Computed values

We ran DFT (PBEsol) on the (11-20) surface of SnSi4C3Ge2 in P3m1 (5.2 Å film) and found that its surface energy per unit area is 0.9 J/m^2.
We ran r2SCAN meta-GGA on the (010) NiIrGe2 surface in P21/m (film 3.6 angstroms in thickness) (remark: doubtful: it includes the strain energy of another functional's geometry) and found that its surface energy per unit area is 1.2 J/m^2.
We ran r2SCAN meta-GGA on the (010) SnBaS2 surface in P21/c (film 18.0 angstroms in thickness) (remark: doubtful: it includes the strain energy of another functional's geometry) and found that its surface energy per unit area is 0.2 J/m^2.
We ran r2SCAN meta-GGA on the (111) L12 Al3Sc surface (film 7.1 angstroms in thickness) (remark: doubtful: it includes the strain energy of another functional's geometry) and found that its surface energy per unit area is 1.4 J/m^2.
We ran MACE-MPA-0 (machine-learned potential) on the (11-20) Al3YN4 surface in P3m1 (film 8.2 angstroms in thickness) and found that its surface energy per unit area is 1.0 J/m^2.
When the (010) TaAgK2S4 surface in Fddd (film 10.1 angstroms in thickness) is calculated with LAK (remark: doubtful: it includes the strain energy of another functional's geometry), the surface energy per unit area is 0.3 J/m^2.
We ran DFT (PBEsol) on the (11-20) surface of Hg2Zn3S5 in R3m (3.9 Å film) and found that its surface energy per unit area is 0.3 J/m^2.
When the (100) AlKF4 surface in I-4m2 (film 11.0 angstroms in thickness) is calculated with SevenNet-0 (machine-learned potential), the surface energy per unit area is 0.2 J/m^2.